Computed values

PET-OMAD-S (machine-learned potential) run on YScB4 [Pmmm], SL with (m, n) = (1, 1) finished: ΔH_f = -0.73 eV per atom
r2SCAN meta-GGA run on ZrNiAs [P6_3/mmc] finished: mean density of states in a window of roughly ±0.2 eV centred on E_F = 0.576 states/eV per atom, G_H = 79.11 GPa, Hill-averaged Young's modulus = 204.3 GPa, elastic tensor component C11 = 305.4 GPa, elastic tensor component C12 = 167.0 GPa, elastic tensor component C13 = 88.77 GPa